* CaCu5-type LaCo5, P = 9 GPa: DFT-PBEsol calculated band gap 0.00 eV
* Li2TaNbO6 in R-3, P = 6 GPa: DFT-PBE (remark: doubtful) hole mass (harmonic mean over directions) 1.652 m_e
* Ag3CuI4 in P-43m: GFN1-xTB (tight binding) volume 34.3 Å³/atom
* LiBiCr4O8 in I-4m2, +3.6% uniaxial strain along [100]: PW91 mean electron mass 0.77 m_e